crystal; symmetry; method; remark; magnetization M [μ_B/atom]
defect chalcopyrite HgAl2S4; -; r²SCAN+D4; -; 0.00
monoclinic MgB2O4; P21; r²SCAN; -; 0.00
hexagonal BaTl2Sb2; P-6m2; r²SCAN+rVV10; -; 0.00
rhombohedral Ce5Sm2O13; R3m; r²SCAN; 4f moments left out; 0.00